Computed values

| formula | functional | remark | squared Drude plasma energy (along a) [eV²] | squared Drude plasma energy (along b) [eV²] | squared Drude plasma energy (along c) [eV²] |
|---|---|---|---|---|---|
| MoPt2-type WPt2 | r²SCAN + SOC | not checked against measurements | 63.1 | 23.7 | 12.0 |